Simulation summary

In$_{2}$AgCdSr$_{2}$ (Cm)
functional: HSE12s
density of states within about 0.4 eV of the Fermi level: 0.368 states/eV per atom
energy of mixing from SrAgIn and SrCdIn in the Imm2 structure: -5.535 meV/atom

3R-silver indium oxide, biaxially strained by +1.6% in the (11-20) plane, cell otherwise fixed
functional: M08-SO
remark: doubtful: the step to a band edge, which was taken from another method's bands, may not hold here
computed band gap: 4.30 eV
measured: unstrained AgInO2 (α, delafossite, R-3m): band gap 1.9 eV

Ta4Cr (R-3m), on the lattice of V4Cr
functional: MACE-MPA-0 (machine-learned potential)
lowest optical phonon at the zone centre (negative if imaginary): 152.2 cm⁻¹

Zn$_{4}$S$_{3}$Se (Cm)
functional: DFT-r2SCAN
remark: without LO-TO splitting
highest zone-center phonon: 325 cm⁻¹

B$_{2}$NP (P-4m2), -1.5% biaxial strain parallel to (110)
functional: DFT-HSE06
computed smallest direct gap: 2.097 eV

Cu$_{2}$Sc$_{2}$Ba$_{3}$O$_{5}$Te$_{2}$ (I4/mmm)
functional: DFT (LDA)
electron effective mass: 0.34 electron masses

Al$_{2}$ZnCuAu$_{2}$Hf$_{2}$ (P-4m2)
functional: DFT-r2SCAN
density: 11.62 g/cm³
mean distance to the nearest neighbour: 2.775 Å
mean distance from the Hf site to its 8 nearest neighbours: 2.788 Å

Bi$_{2}$AlIn (P-4m2)
functional: DFT-HSE06
computed band gap: 0.00 eV

MnRhPtGa (F-43m), on the lattice of MnRhPtAl
functional: rSCAN
density of states within about 0.2 eV of the Fermi level: 0.300 states/eV per atom
mean Fermi velocity: 6.594 10⁵ m/s
spin polarisation near the Fermi level: 33.35 %
largest spin moment on one atom: 3.953 μB

SiGeSb (P-3m1)
functional: PET-OMAD-S (machine-learned potential)
remark: doubtful: it relaxed to a cell whose proportions differ from the given one's by over 8%
volume: 27.0 Å³ per atom

Al$_{4}$Ga$_{3}$InLa$_{2}$Ba$_{2}$ (I4mm)
functional: DFT-HSE06
density of states within about 0.4 eV of the Fermi level: 0.578 states/eV per atom

Ga$_{2}$AlAg$_{3}$O$_{6}$ (C2/m)
functional: DFT-PBEsol
remark: doubtful
mean electronic relative permittivity: 6.351
long-wavelength refractive index (mean over directions): 2.520